Simulation summary

With DFT (PBE), we obtain for the (11-20) surface of WC-type NbN (P-6m2) (8.9 Å film) an electronic DOS in a window of about ±0.2 eV centered on the Fermi energy of 0.573 states/eV per atom. Calculations on PtNiSi2 (P4mm) with DFT (PBE) yield an electronic DOS in a window of about ±0.2 eV centered on the Fermi energy of 0.245 states/eV per atom and a Fermi-surface average of vF of 5.838 10⁵ m/s. With DFT (PBE), we obtain for the MnFeSe2(11-20) surface (P-3m1) (film thickness 3.8 Å) an electronic DOS in a window of about ±0.2 eV centered on the Fermi energy of 1.105 states/eV per atom, a spin polarisation in the vicinity of the Fermi level of 1.68 % and a highest spin moment of any atom of 4.079 μ_B. Calculations on the (100) surface of CaPd2As2 (I4/mmm) (6.4 Å film) with DFT (PBEsol) (remark: doubtful) yield an electronic DOS in a window of about ±0.2 eV centered on the Fermi energy of 0.399 states/eV per atom. With PBE+D3(BJ), we obtain for a free-standing 2D crystal of ZrSeTe (P3m1) (5-layer stack) an electronic DOS in a window of about ±0.2 eV centered on the Fermi energy of 0.254 states/eV per atom. Calculations on the (111) surface of CuAl3 (Pm-3m) (4.5 Å film) with DFT (PBE) yield an electronic DOS in a window of about ±0.2 eV centered on the Fermi energy of 0.682 states/eV per atom. With DFT (PBEsol), we obtain for the (100) surface of PtNi3 (C2/m) (8.5 Å film) an electronic DOS in a window of about ±0.2 eV centered on the Fermi energy of 1.719 states/eV per atom, a spin polarisation in the vicinity of the Fermi level of -77.65 % and a highest spin moment of any atom of 0.758 μ_B. With DFT (PBEsol), we obtain for AuAlGa (F-43m) an electronic DOS in a window of about ±0.2 eV centered on the Fermi energy of 0.293 states/eV per atom, a Fermi-surface average of vF of 11.46 10⁵ m/s, a G_VRH of 29.01 GPa, a Hill Young's modulus EH of 79.77 GPa, a C11 of 130.1 GPa and a C12 of 94.44 GPa.